Simulation summary

Crystal & Symmetry & System & Method & Electron work function [eV] \\
\hline
monoclinic RuNbO₄ & No. 12 & (2 0 1) slab & DFT-r2SCAN & 4.98 \\